First-principles data

ZrSnSe4 (space group P2/m)
functional: rev-vdW-DF2
density: 5.615 g/cm³
mean distance to the nearest neighbour: 2.711 Å
lattice constant a: 6.064 Å
lattice constant b: 3.793 Å
lattice constant c: 6.765 Å
β of the conventional cell: 92.04 °

Ru4SiGe (space group P-6m2)
functional: DFT (PBE)
remark: doubtful: it includes the strain energy of another functional's geometry
energy of formation: 0.0 eV per atom

rock salt InN (space group Fm3̄m, No. 225), on the lattice of ZrN
functional: DFT (PBE)
longitudinal speed of sound in a polycrystal: 6.562 km/s
transverse speed of sound in a polycrystal: 3.666 km/s
elastic Debye temperature: 528.7 K
measured: unstrained InN (P63mc): Debye temperature 674 K (300 K)

ScNi6C2Te2 (space group Pm), +1.2% biaxial strain in the (100) plane
functional: DFT (PBEsol)
longest distance from C to its first shell of neighbours: 2.013 Å
strain normal to the (100) plane: -0.950 %

ordered Mg₀.₅Zn₀.₅Te (space group P3m1, No. 156), +1.2% biaxial strain in the (0001) plane
functional: DFT (PBEsol)
lattice constant a: 4.448 Å
lattice constant c: 21.72 Å
density: 4.618 g/cm³
mean distance to the nearest neighbour: 2.688 Å
shortest distance from Mg to its first shell of neighbours: 2.753 Å
longest distance from Mg to its first shell of neighbours: 2.796 Å

rock salt GaN
functional: MACE-MPA-0 (machine-learned potential)
energy of formation: 0.0 eV per atom
measured: GaN (P63mc): formation enthalpy -160 kJ/mol

K₃MoI₆ (space group Fm3̄m, No. 225), on the lattice of K3MoBr6
functional: HSE06@PBE
largest spin moment on one atom: 2.228 μB

TaSbO₅ (space group Cmcm, No. 63)
functional: vdW-DF-cx
remark: doubtful
hole mass (harmonic mean over directions): 1.598 m_e

YAH (YAlO₃)
functional: revPBE
calculated band gap: 3.5 eV

rutile TiO₂ (space group P4₂/mnm, No. 136)
functional: PET-MAD-S 1.6 (machine-learned potential)
bulk modulus: 217 GPa
measured: bulk modulus 216 GPa (rutile, 298 K)

MnVO₄ (space group Pmn2₁, No. 31)
functional: r2SCAN meta-GGA
net moment: 0.7 μB per atom

Pt2Pd3Ge2Si3 (space group P3m1)
functional: r2SCAN meta-GGA
lattice constant a: 3.694 Å
lattice constant c: 14.29 Å
density: 9.234 g/cm³
mean distance to the nearest neighbour: 2.460 Å

Mg2Mn3AlSe8 (space group R-3m), +2% biaxial strain in the (11-20) plane
functional: DFT (PBEsol)
density of states within about 0.4 eV of the Fermi level: 0.385 states/eV per atom
spin polarisation near the Fermi level: 58.63 %
largest spin moment on one atom: 3.737 μB
energy relative to the unstrained cell: 5.179 meV/atom
mean in-plane stress, positive in tension: 1.945 GPa

ordered MoS₁.₅Se₀.₅, 2D form
functional: DFT (PBE)
remark: doubtful
hole mass (harmonic mean over directions): 0.604 m_e

RbLaAu4O8 (space group I-4), -3.6% biaxial strain in the (001) plane
functional: MACE-MPA-0 (machine-learned potential)
energy relative to the unstrained cell: 17.12 meV/atom
mean in-plane stress, positive in tension: -5.246 GPa

IrRhPt₆ (space group P6̄m2, No. 187), -1.2% biaxial strain in the (0001) plane
functional: DFT (PBEsol)
volume: 15 Å³ per atom